Q: What does GGA-PBE give for the (1 0 0) facet of Al2In2OS5 (No. 5) (18.1 Å thick layer)?
A: The electron affinity is 4.86 eV.

Q: What does r2SCAN+D3(BJ) give for a nanosheet of HfSSe5Sn2 (No. 8) (2-layer)?
A: The cleavage energy is 0.30 J/m2.

Task: estimate the GGA-PBEsol result for the (11-20) surface of Cu2CdSn (P-6m2) (4.2 Å film) (remark: doubtful: it includes the strain energy of another functional's geometry).
Answer: surface energy 0.96 J/m2

Q: What does r²SCAN give for a neutral Sb interstitial in Ga7PAs5Sb (Cm) (42-atom cell)?
A: The largest shift of a host atom is 1.928 Å.

Q: What does PET-MAD-S 1.6 (machine-learned potential) give for a neutral Cu vacancy (5-fold site) in SrCu2Sb2 (P4/nmm) (30-atom cell, from the pure elements)?
A: The defect formation energy is 0.00 eV.

Q: What does GGA-PBE give for VTaO4 (Pmn21)?
A: The energy of formation is -2.63 eV/atom.

Q: What does GGA-PBEsol give for the (11-20) facet of N2NbSY (No. 187) (3.6 Å thick layer)?
A: The surface energy is 0.90 J/m2.

Q: What does LDA give for ordered Ge1.5Si1.5N4 (No. 174)?
A: The calculated widest gap near the Fermi level is 3.353 eV and the calculated gap between filled and empty levels is 3.353 eV.

Q: What does GGA-PBEsol give for ordered K0.5Li0.5TaO3 (No. 5)?
A: The lattice constant a is 5.269 Å, the lattice constant b is 9.541 Å, the lattice constant c is 5.483 Å, the density is 6.074 g/cm³, the mean distance to the nearest neighbour is 2.038 Å and the β of the conventional cell is 91.19 °.

Q: What does PBE+D3(BJ) give for a nanosheet of ordered GaTe0.5Se0.5 (No. 160) (2-layer) (remark: doubtful)?
A: The ionization energy is 4.79 eV.

Q: What does PET-MAD-S 1.6 (machine-learned potential) give for a neutral Ba interstitial (Ba_i) in ThCr2Si2-type As2BaRu2 (vs. pure elements, 25 atoms/cell)?
A: The defect formation energy is 4.05 eV.

Q: What does vdW-DF-C09 give for a nanosheet of ordered AgBr0.25Cl0.25I0.5 (No. 107) (2-layer)?
A: The cleavage energy is 0.38 J/m2.

Task: estimate the PBE+D3(BJ) result for a nanosheet of GeSeSn2Te5 (remark: doubtful).
Answer: work function 5.07 eV

Q: What does WC give for a Ga atom occupying an Al lattice site (GaAl) (next to 8 Al and 4 Cu) in Al5Cu2 (No. 2) (1-in-25 replacement)?
A: The density of states within about 0.4 eV of the Fermi level is 0.318 states/eV per atom.

Q: What does PBE+D3(BJ) give for a nanosheet of ordered W0.5Mo0.5S2 (No. 8) (1 monolayer)?
A: The ionization energy is 5.81 eV.

Task: estimate the PET-OMAD-S (machine-learned potential) result for the (11-20) facet of PtSeTe (No. 164) (5.9 Å thick layer).
Answer: surface energy 0.81 J/m2